Computed values

Within r2SCAN meta-GGA, Na2ZrSe3 (#12) is found to have a highest polar longitudinal frequency of 260 cm-1. Within r2SCAN meta-GGA, ScIn2AlO6 (#146) is found to have a highest polar longitudinal frequency of 706 cm-1. Within r2SCAN and r2SCAN+rVV10, C2H9Ag2N2S3Sb (#7) is found to have a highest polar longitudinal frequency of 3431 cm-1. Within r2SCAN and r2SCAN+rVV10, Ba3CaSe4 (#65) is found to have a highest polar longitudinal frequency of 204 cm-1. Within r2SCAN+U and HSE06, 8H-BaMnO3 (P63/mmc) is found to have a highest polar longitudinal frequency of 729 cm-1. Within r2SCAN meta-GGA, Rb3Nb(O2)4 (#121) is found to have a highest polar longitudinal frequency of 893 cm-1. Within r2SCAN and r2SCAN+rVV10, NaScCl4 (Pbcn) is found to have a highest polar longitudinal frequency of 387 cm-1. Within r2SCAN meta-GGA, DyAsTe (#62) is found to have a highest polar longitudinal frequency of 174 cm-1. N-melilite (Y2Si3O3N4) was studied in r2SCAN meta-GGA, where its highest polar longitudinal frequency equals 1065 cm-1. YRhTeO6 (#163) was studied in r2SCAN meta-GGA, where its highest polar longitudinal frequency equals 714 cm-1. Within r2SCAN and r2SCAN+rVV10, SrCaMgAs2 (#36) is found to have a highest polar longitudinal frequency of 322 cm-1. Within r2SCAN meta-GGA, TbScO3 (Pnma) is found to have a highest polar longitudinal frequency of 693 cm-1. Within r2SCAN and r2SCAN+rVV10, LaCu3Te3 (R-3) is found to have a highest polar longitudinal frequency of 183 cm-1. Ni5O8 (#12) was studied in PBEsol+U, where its highest polar longitudinal frequency equals 694 cm-1. BaMnAsF (#129) was studied in PBEsol+U, where its highest polar longitudinal frequency equals 337 cm-1. Ag3Ni2F7 (#139) was studied in r2SCAN+U and HSE06, where its highest polar longitudinal frequency equals 557 cm-1.